## Cd1 Mg2 Te5 Zn2 (Pm)
LDA results
remark: doubtful: it includes the strain energy of another functional's geometry
ΔH_mix relative to CdZn4Te5 (Cm) and CdMg4Te5 (Cm): 12.72 meV/atom